First-principles data

r²SCAN run on Zr2BN (space group Cmcm) finished: shear modulus μ = 130 GPa, Young's modulus (Y) = 322 GPa
r²SCAN run on (101) TaUC2 surface (space group Pnma, orthorhombic) finished: surface energy per unit area = 2.5 J m-2
r2SCAN+rVV10 run on BeHgO2 (space group P21, monoclinic) finished: volume per atom = 12 Å3/atom
r²SCAN run on AgCa2O2Cl (space group R-3m, rhombohedral) finished: shear modulus μ = 24 GPa, Young's modulus (Y) = 64 GPa
r²SCAN run on HfBaSe3 (space group Pnma, orthorhombic) finished: formation energy per atom = -1.9 eV per atom
HSE06 with spin-orbit coupling where it matters, averaged at 300 K, over all directions run on In2AlP3 (space group Imm2) finished: ⟨mh*⟩ (HSE06) = 0.46 mₑ
r2SCAN+rVV10 run on KPtBi (space group Cmcm) finished: shear modulus μ = 12 GPa, Young's modulus (Y) = 32 GPa
r²SCAN run on Sn3HfAu7Mg8Na7Sb2O28 (space group P1, triclinic) finished: formation energy per atom = -1.9 eV per atom
r²SCAN run on CaPb3 (space group Pm-3m) finished: ρ_calc = 9.26 g/cc, formation energy with respect to competing phases = -49 meV atom⁻¹, atomization energy per atom = 3.04 eV per atom, electronic DOS g(EF) = 0.26 per eV per atom
r²SCAN run on TaP (space group I41md, tetragonal) finished: magnetic moment = 0.0 μ_B/atom
r2SCAN+rVV10 run on Ga3AsSe3 (space group Pc, monoclinic) finished: shear modulus μ = 30 GPa, Young's modulus (Y) = 74 GPa
r²SCAN run on Ti2VC3 (space group C2/m) finished: bulk elastic modulus = 283 GPa
r2SCAN+rVV10 run on KGd2ONI2 (space group Cmme) finished: volume per atom = 26 Å3/atom
RPBE run on (211) GaPd2Mg surface (space group Fm-3m, cubic), slab: large finished: adsorption energy of CH3 calculated with the RPBE functional = 0.71 eV
r²SCAN run on CoMn2V2Ti (space group P-3m1, trigonal) finished: bulk elastic modulus = 149 GPa
r2SCAN+rVV10 run on Sc3ZrSi3Bi (space group Cmcm, orthorhombic) finished: magnetic moment = 0.0 μ_B/atom